At the optPBE-vdW level, BiSeCl (P21/m) shows a volume of 31.4 Å³/atom.

According to r2SCAN+D3(BJ), InGaSeTe (P-6m2) has a lattice constant a of 4.035 Å, a lattice constant c of 16.89 Å, a density of 5.456 g/cm³ and a mean distance to the nearest neighbour of 2.634 Å.

According to MACE-MPA-0 (machine-learned potential), Au7Ag2In2 (C2/m) has a lowest optical phonon at the zone centre (negative if imaginary) of 21.93 cm⁻¹.

At the GGA-PBEsol level, ZrPdAg (I4mm) shows a formation energy of -0.49 eV/atom.